Computed values

Formula, Space group, System, Functional, Result
ZrPtS₂Se₂, -, "free-standing 2D crystal, biaxial in-plane strain ε = -0.75%", DFT-PBEsol, harmonic mean of the directional hole effective masses 0.687 m_e; strain-induced change in total energy 1.304 meV per atom; mean normal membrane stress (tension positive) -0.666 N/m
Sn₂PbSi₅, "Cmm2, #35", -, MACE-MPA-0 (machine-learned potential), compression modulus 56 GPa
Ca₃ZnO₄, "P4/mmm, #123", -, SevenNet-l3i5 (machine-learned potential), compression modulus 109 GPa
HgBiSeS₂, -, free-standing 2D crystal, HSE06@PBE, calculated bandgap energy 1.36 eV